DFT results

monoclinic K2InCr2HfSe8 (space group C2/m, no. 12); r2SCAN; max. atomic moment 2.91 μ_B; net magnetization 0.00 T; magnitude of the spin polarization at the Fermi level 0.00 %; FM stabilisation energy against the most favourable competing order -8 meV per magnetic atom
orthorhombic VFe3B4 (vanadium iron boride) (space group Pmm2, no. 25); r2SCAN; max. atomic moment 2.12 μ_B; net magnetization 1.09 T; magnitude of the spin polarization at the Fermi level 30 %; FM stabilisation energy against the most favourable competing order 32 meV per magnetic atom
cubic Hg2Mn2O7 (mercury manganese oxide) (space group Fd-3m, no. 227); r2SCAN; max. atomic moment 2.38 μ_B; net magnetization 0.38 T; magnitude of the spin polarization at the Fermi level 100 %; FM stabilisation energy against the most favourable competing order 97 meV per magnetic atom
cubic intermetallic Sc3PdAl2 (space group Fd-3m, no. 227); r2SCAN; max. atomic moment 0.15 μ_B; net magnetization 0.08 T; magnitude of the spin polarization at the Fermi level 59 %; FM stabilisation energy against the most favourable competing order 6 meV per magnetic atom
triclinic Bi11MnO11(SO3)6F (space group P1, no. 1); r2SCAN (remark: the magnetic order is undecided); max. atomic moment 4.21 μ_B; net magnetization 0.09 T; FM stabilisation energy against the most favourable competing order 0.0 meV per magnetic atom
monoclinic Ta37Se30 (tantalum selenide) (space group Pm, no. 6); r2SCAN+D4 (remark: the magnetic order is undecided); max. atomic moment 0.34 μ_B; net magnetization 0.01 T; magnitude of the spin polarization at the Fermi level 3 %; FM stabilisation energy against the most favourable competing order -3 meV per magnetic atom
hexagonal intermetallic Y3ZrTiSn3 (space group P-6c2, no. 188); r2SCAN; max. atomic moment 1.33 μ_B; net magnetization 0.16 T; magnitude of the spin polarization at the Fermi level 22 %; FM stabilisation energy against the most favourable competing order 7 meV per magnetic atom
tetragonal Na3MoO5 (sodium molybdenum oxide) (space group P42/ncm, no. 138); r2SCAN+U (remark: the magnetic order is undecided); max. atomic moment 0.87 μ_B; net magnetization 0.09 T; FM stabilisation energy against the most favourable competing order 0.0 meV per magnetic atom